Computed values

crystal  space group  system  theory  remark  result
cubic Y₂O₃  Ia3̄  Ca–Hf complex (Ca_Y–Hf_Y), charge -1, spin 1/2, on the Y site with 6 O at a mean 2.28 Å and the Y site with 6 O at a mean 2.28 Å, about C1 symmetry, nucleus: Y with 6 O at 2.24 to 2.38 Å, 3.79 Å from the atom with the most spin  PBEsol on HSE06 geometries  hardly checked against measurements for such a metal; the orbital term is left out, and may be large; the isotropic part lacks core polarization  isotropic HFCC of ⁸⁹Y -22.5 MHz; ⁸⁹Y dipolar hyperfine coupling constant T (A∥ = A_iso + 2T) -2.36 MHz
reactant complex of the gas-phase abstraction Ru(MeCp)2 + CH3 → Ru(cyclo[C(CH2)CHCHCHCH])(MeCp) + CH4  -  multiplicity: doublet  ωB97X-D3(BJ)  -  scissile C–H bond distance 1.10 Å; MBO of the C–H bond that breaks in the reaction 0.95; carbon–hydrogen distance for the bond that the reaction forms 3.65 Å; bond order (Mayer) of the C–H bond formed on going from reactants to products 0.00
the reaction N2H4* → NH2NH* + H* on Ir(211) precovered with 1.8 CH2CHCH2 per nm²  -  1.09 nm² cell  harmonic transition-state theory on r2SCAN+rVV10//rev-vdW-DF2  the same calculation in rev-vdW-DF2 missed its lab check on clean surfaces' barriers  log10 of the forward rate constant in s⁻¹ at 200 °C 8.7; log10 of the forward rate constant in s⁻¹ at 300 °C 9.4; log10 of the forward rate constant in s⁻¹ at 400 °C 9.9; base-10 logarithm of the per-site reverse rate constant in s⁻¹ at 300 °C and unit coverages 1.3
hydroxylated anatase TiO₂ (001) facet with 4.7 singly coordinated OH groups per nm²  -  C atom (bonded to H, C and N; 1.2 Å above the adsorbate-free surface's top heavy atom) of intact adsorbed imidazole, coverage = 0.78/nm2  HSE06 ΔSCF on r2SCAN+rVV10 geometries  the real surface's full reconstruction is left out  C 1s binding energy (referenced to the vacuum level of the adsorbate-free surface, calibrated to one measured line) 291.24 eV